r2SCAN on r2SCAN+rVV10 geometries run on Ru(0001) with one hcp-bound O atom per four top-layer Ru atoms (2×2 periodicity), surface Ru atom (bonded to 9 Ru, and to 2 C of the adsorbate; 1.1 Å below the adsorbate-free surface's top heavy atom; one of 2 alike) beside the adsorbed product of the step RuCp2 → Ru(C5H5)* + C5H5*, coverage 0.99 per nm² (remark: the product may have lower forms) finished: Ru Bader charge (ground state) = 0.09 e, Bader charge of Ru with the core hole (hole charge included) = -0.21 e
r2SCAN on r2SCAN+rVV10 geometries run on RuAl(110) (clean surface), surface Ru atom (bonded to 6 Al and 4 Ru, and to Cl and Ga of the adsorbate; 0.2 Å above the adsorbate-free surface's top heavy atom) beside reacted GaCl3 (split into ClGa (on Ru) and 2 × Cl (on Al and Ru)), coverage 1.00 per nm² (remark: other products may be lower) finished: Ru Bader charge (ground state) = -1.53 e, Bader charge of Ru with the core hole (hole charge included) = -1.40 e